r²SCAN gives GdTiO3Cl (C2/m) a VB1–VB2 splitting in the spin channel of the VBM of 0.00 eV.

r²SCAN+rVV10 predicts that C14H20Co3N22O10 (P-1) has a VB1–VB2 splitting in the spin channel of the VBM of 0.10 eV and an energy spacing ΔE between the α- and β-spin valence-band tops of 0.19 eV.

r²SCAN predicts that Cs2Cu(SeO3)2 (C2/m) has a VB1–VB2 splitting in the spin channel of the VBM of 0.98 eV.

r²SCAN+rVV10 gives RbCmSe2 (R-3m) a VB1–VB2 splitting in the spin channel of the VBM of 0.00 eV.

r²SCAN+U predicts that PbCdMn2F8 (Cmmm) has a VB1–VB2 splitting in the spin channel of the VBM of 0.02 eV.

r²SCAN+U predicts that NaMgMn2O4 (P-1) has a VB1–VB2 splitting in the spin channel of the VBM of 0.34 eV.

r²SCAN+rVV10 gives Rb3CeHo2S6 (C2/m) a VB1–VB2 splitting in the spin channel of the VBM of 1.98 eV and an energy spacing ΔE between the α- and β-spin valence-band tops of 1.95 eV.

r²SCAN gives Li2ReCl6 (Pnnm) a VB1–VB2 splitting in the spin channel of the VBM of 0.00 eV.

r²SCAN+rVV10 gives Rb2PuHCl6 (P-1) a VB1–VB2 splitting in the spin channel of the VBM of 0.18 eV and an energy spacing ΔE between the α- and β-spin valence-band tops of 2.27 eV.

r²SCAN+rVV10 gives C16H32N6NiO14 (P-1) a VB1–VB2 splitting in the spin channel of the VBM of 0.36 eV and an energy spacing ΔE between the α- and β-spin valence-band tops of 0.11 eV.

r²SCAN+rVV10 gives CoCd4Po5 (I-4) a VB1–VB2 splitting in the spin channel of the VBM of 0.00 eV.

r²SCAN+U gives Rb2Fe(SO4)2·6H2O (P21/c) a VB1–VB2 splitting in the spin channel of the VBM of 0.00 eV and an energy spacing ΔE between the α- and β-spin valence-band tops of 1.41 eV.

r²SCAN+U gives Na2VCl4 (Cmmm) a VB1–VB2 splitting in the spin channel of the VBM of 0.00 eV.

r²SCAN+U predicts that NaCr(CO3)(SO4) (P21) has a VB1–VB2 splitting in the spin channel of the VBM of 0.04 eV.

r²SCAN gives AgCrHfS4 (Cm) a VB1–VB2 splitting in the spin channel of the VBM of 0.05 eV.

r²SCAN+rVV10 gives CsCaNpCl6 (P-31c) a VB1–VB2 splitting in the spin channel of the VBM of 0.00 eV and an energy spacing ΔE between the α- and β-spin valence-band tops of 2.86 eV.

r²SCAN+rVV10 predicts that Ba2AgUS5 (Cmc21) has a VB1–VB2 splitting in the spin channel of the VBM of 0.06 eV.

r²SCAN+rVV10 predicts that CsYMnTe3 (Cmcm) has a VB1–VB2 splitting in the spin channel of the VBM of 0.05 eV.

r²SCAN+rVV10 gives Cs2TcBr6 (Fm-3m) a VB1–VB2 splitting in the spin channel of the VBM of 0.00 eV.

r²SCAN gives KOs(PO4)2 (R-3) a VB1–VB2 splitting in the spin channel of the VBM of 0.38 eV.

r²SCAN+U gives MnSb3(PO4)6 (P1) a VB1–VB2 splitting in the spin channel of the VBM of 1.20 eV and an energy spacing ΔE between the α- and β-spin valence-band tops of 1.21 eV.

r²SCAN predicts that Ra4AcIr3O12 (C2/m) has a VB1–VB2 splitting in the spin channel of the VBM of 0.10 eV.

r²SCAN predicts that Pr2Fe2O3Se2 (I4/mmm) has a VB1–VB2 splitting in the spin channel of the VBM of 0.17 eV.

r²SCAN+rVV10 gives Rb2PbUS4 (P2/m) a VB1–VB2 splitting in the spin channel of the VBM of 0.31 eV.

r²SCAN predicts that Ca3Ce2PuP6 (C2/m) has a VB1–VB2 splitting in the spin channel of the VBM of 0.12 eV.

r²SCAN+U predicts that La2CoFeO6 (Fm-3m) has a VB1–VB2 splitting in the spin channel of the VBM of 0.00 eV.

r²SCAN predicts that Cs3Hg2F9 (P-3m1) has a VB1–VB2 splitting in the spin channel of the VBM of 0.00 eV.

r²SCAN+rVV10 gives FeC6H2O4N2·2H2O (P-1) a VB1–VB2 splitting in the spin channel of the VBM of 1.05 eV.

r²SCAN+rVV10 gives Fr2NaEuBr6 (Fm-3m) a VB1–VB2 splitting in the spin channel of the VBM of 0.00 eV.

r²SCAN+rVV10 predicts that C8H24F6N2Tc (R-3) has a VB1–VB2 splitting in the spin channel of the VBM of 0.00 eV and an energy spacing ΔE between the α- and β-spin valence-band tops of 2.74 eV.

r²SCAN+U+rVV10 predicts that CuFeICl3 (P1) has a VB1–VB2 splitting in the spin channel of the VBM of 0.01 eV.

r²SCAN+U predicts that WP4O12 (C2/c) has a VB1–VB2 splitting in the spin channel of the VBM of 0.00 eV.